When inverse spinel O4SnZn2 (space group Imma) is calculated with r2SCAN, the elongation of the Wulff shape is 1.051, the Wulff shape flatness is 1.24, the fraction of the Wulff shape covered by the predominant {hkl} family is 25 %, the Wulff-averaged surface energy is 1.29 J/m², the formation energy E_f of 5 nm NPs is -1.598 eV per atom and the Wulff crystal sphericity is 0.94.
We ran r2SCAN on tetragonal Ga2Gd3 (space group P4/mbm) and found that its elongation of the Wulff shape is 1, its Wulff shape flatness is 1.01, its fraction of the Wulff shape covered by the predominant {hkl} family is 36 %, its Wulff-averaged surface energy is 1.116 J/m², its formation energy E_f of 5 nm NPs is -0.335 eV per atom and its Wulff crystal sphericity is 0.96.
When tetragonal H2NaPd (space group P4/mmm) is calculated with r2SCAN, the elongation of the Wulff shape is 1, the Wulff shape flatness is 1.33, the fraction of the Wulff shape covered by the predominant {hkl} family is 52 %, the Wulff-averaged surface energy is 0.71 J/m², the formation energy E_f of 5 nm NPs is -0.242 eV per atom and the Wulff crystal sphericity is 0.93.
When trigonal HfSeTe (space group P3m1) is calculated with rev-vdW-DF2, the elongation of the Wulff shape is 1, the Wulff shape flatness is 3.48, the fraction of the Wulff shape covered by the predominant {hkl} family is 57 %, the Wulff-averaged surface energy is 0.35 J/m², the formation energy E_f of 5 nm NPs is -0.969 eV per atom and the Wulff crystal sphericity is 0.73.